Computed values

Q: What does WC give for GeSbO2I (space group I4mm, no. 107)?
A: The hole conductivity effective mass (directional harmonic mean) is 0.635 m_e.

Task: estimate the OFR2 result for Pt2BaAs (space group I-42d, no. 122) (-1% [110] uniaxial strain).
Answer: strain energy E_s 0.319 meV per atom and axial stress under uniaxial loading (tensile positive) -0.336 GPa

Task: estimate the vdW-DF3-opt2 result for Cu2NaKBr4 (space group I222, no. 23).
Answer: hole conductivity effective mass (directional harmonic mean) 1.068 m_e

Q: What does DFT-PBEsol give for Sn2Rh (space group I4/mcm, no. 140) ((110) plane strained biaxially by +2%)?
A: The wavenumber of the lowest-lying optical phonon at the Brillouin zone centre (negative if imaginary) is 89.79 cm⁻¹.